First-principles data

Within vdW-DF2, a neutral Pt vacancy (next to 5 Mo and 7 Pt) in WMo2Pt6 [C2/m] (27-atom cell, from the pure elements) (remark: doubtful: it includes the strain energy of another functional's geometry) is found to have a formation energy of 0.42 eV.
Within PBEsol, a neutral missing Zr atom (v_Zr) in Zr3O [#182] (Zr-rich limit, 24-atom supercell) is found to have a formation energy of 2.78 eV.
Within PBEsol, a neutral missing Ga atom (v_Ga) (site 2 of 2) in β-gallium(III) selenide (Se-rich limit, 30-atom supercell) is found to have a formation energy of 1.44 eV.
A neutral missing Al atom (v_Al) in magnesium aluminate spinel [#227] (28-atom simulation cell, with respect to the elemental phases) was studied in SevenNet-0 (machine-learned potential), where its formation energy equals 11.74 eV.